Calculated properties

r²SCAN with semicore states gives a Ga atom (bonded to 4 O at 1.81 to 1.86 Å) (the lower in coupling of 2 such) in amorphous Ga-Zn oxide (Ga:Zn = 5:1) (defect-free, quenched sample 5) (remark: such values missed their lab check; a learned potential made the glass) a quadrupole coupling C_Q of ⁷¹Ga of -11.9 MHz.